Calculated properties

## C on Ga's site with added H near the interface of Al2O3 on GaN(0001), d = 3.3 Å into GaN, interface 1: Ga-polar GaN(0001)/Al2O3
DFT (r2SCAN) results
remark: one site in one model; a metastable level in HSE06; the passivant doesn't stay bonded at the defect; the same calculation in HSE06 missed its lab check
Fermi level position above the GaN VBM where the stable charge state changes between +2 and +1: 1.57 eV
Fermi level position above the GaN VBM where the stable charge state changes between +1 and 0: 1.67 eV

## O interstitial at SiO2/polar GaN interfaces, 0.8 Å into the amorphous SiO2 from interface 1, the Ga face, (0001), of GaN against SiO2, bonded to 2 Ga + 1 Si at charge +1, bonded to 1 Ga + 1 Si at charge -2
TASK results
remark: one site in one model; a metastable level in HSE06; the defect moves or rebonds away from this site; the same calculation in HSE06 missed its lab check
Fermi level position above the GaN VBM where the stable charge state changes between 0 and -1: 1.13 eV
Fermi level position above the GaN VBM where the stable charge state changes between -1 and -2: 1.42 eV